When the reaction SnH2* → Sn* + H2(g) (elimination from an adsorbed fragment; the group's H leaves with one of its own H atoms) bridging neighbouring atoms of two dimers in one row (Si and Si) on otherwise clean Si(001)-2×1 (2.36 nm² cell) is calculated with transition-state theory on RPBE//r²SCAN+rVV10 (remark: not checked against measurements; a state with two lone dangling bonds may have a lower, spin-polarized form), the log k (base 10, s⁻¹), 400 °C is 3.6, the log k (base 10, s⁻¹), 600 °C is 6.0, the log k (base 10, s⁻¹), 800 °C is 7.4 and the log k (base 10, s⁻¹), 1000 °C is 8.5.
We ran transition-state theory on ωB97M-V//r²SCAN+rVV10 on the reaction O-H* + Sb(OEt)3 → O-Sb(OEt)2* + EtOH (first ligand exchange) on hydroxylated α-cristobalite SiO<sub>2</sub>(101) with 4.9 single silanols per nm² (1.63 nm² surface cell) (remark: r2SCAN+rVV10 missed its lab check on barriers; a lower path may exist) and found that its log10 of the rate coefficient in s⁻¹ for crossing the barrier out of the adsorbed state at 100 °C is 4.7, its log10 of the rate coefficient in s⁻¹ for crossing the barrier out of the adsorbed state at 200 °C is 6.4, its log10 of the rate coefficient in s⁻¹ for crossing the barrier out of the adsorbed state at 300 °C is 7.4 and its log10 of the rate coefficient in s⁻¹ for crossing the barrier out of the adsorbed state at 400 °C is 8.2.
When the reaction Ge2H6(g) → GeH3* + GeH3* (dissociative adsorption) at the two atoms of one dimer (bare Ge and bare Ge) on otherwise H-covered Si(001)-2×1 (2.36 nm² cell) is calculated with transition-state theory on rev-vdW-DF2//r²SCAN+rVV10 (remark: r2SCAN+rVV10 missed its lab check on barriers), the log10 of the rate coefficient in s⁻¹ for crossing the barrier out of the adsorbed state at 800 °C is 9.3 and the log10 of the rate coefficient in s⁻¹ for crossing the barrier out of the adsorbed state at 1000 °C is 9.7.